Calculated properties

ferrous oxide (FeO) (Fm-3m), ε_[111] = +3%, uniaxial by PBE => net magnetic moment 2.00 μB per atom
WC (P63mc) by PBEsol => density of states within about 0.2 eV of the Fermi level 0.410 states/eV per atom
Li3Cu (Pm-3m), using the Au3Cu cell parameters by PBE => mean distance to the nearest neighbour 2.858 Å, mean distance from the Li site to its 12 nearest neighbours 2.858 Å
PdAu2Ag2Sb (P-4m2), shear strain of +4.5% between the [110] and [001] directions by CHGNet 0.3.0 (machine-learned potential) => energy relative to the unstrained cell 1.390 meV/atom, shear stress 0.444 GPa
CdZnO2 (P-4m2) by HSE06 => calculated band gap 1.47 eV
Pb7S6Se (C2/m), ε_[001] = +2%, uniaxial by mBJ (remark: doubtful) => mean electron effective mass 0.22 electron masses
ordered Sn0.875Ge0.125 (P-43m), (110) plane strained biaxially by -0.75% by PBE => volume 34.8 Å³ per atom
rock-salt titanium monocarbide (Fm-3m) by r²SCAN => formation energy -1.03 eV per atom [observed: formation enthalpy = -179.6 kJ/mol (B1, 298 K)]